optB88-vdW//r²SCAN+rVV10 predicts that the reaction ethanedithiol → C2H5S2* + H* (by S-H scission, opening one of the surface's Si-O bonds; ethanedithiol = 1,2-ethanedithiol) on amorphous SiO2 with 4.1 OH per nm² (1.45 nm² cell) (remark: r2SCAN+rVV10 missed its lab check on barriers; one patch of a glass that a learned potential made; the slab has a lower form) has an activation barrier from the adsorbed state of 1.55 eV and a saddle-point energy relative to the isolated reactants of 0.47 eV.
r²SCAN+rVV10 gives the reaction SiHCl(g) → SiHCl* (addition to dangling bonds; the Si atom bridges the two sites) at two neighbouring rebonded atoms at a step's foot (bare Si and bare Si) on clean Si(001)-(2×1) with rebonded SB steps (4.73 nm² cell) (remark: this method missed its lab check on barriers; no saddle was found; the steps were kept buckled, though a level form with spins is lower in some methods) an activation barrier from the start of the path of 0.00 eV.